{"formula": "fcc Co (100) deposited on face-centered cubic Th (100)", "xc": "r2SCAN+rVV10", "work of separation [J/m²]": 3.30, "shortest distance across [Å]": 2.81, "contact potential [eV]": 0.890}
{"formula": "CsCl-type VTc (100) deposited on cubic Ca3SnO (100)", "xc": "r2SCAN+rVV10", "shortest distance across [Å]": 2.08, "interface dipole [eV]": 1.94}
{"formula": "Mo0.5W0.5Te2/WSSe bilayer", "xc": "r2SCAN+rVV10 with HSE06 band edges", "remark": "this method failed a lab check: barrier for holes", "hole barrier from the lower sheet into the upper [eV]": -0.297}
{"formula": "Im-3m W(110) on Pca21 CoAsS(010)", "xc": "r2SCAN+rVV10", "remark": "this method failed a lab check: work of separation", "work of separation [J/m²]": 2.86}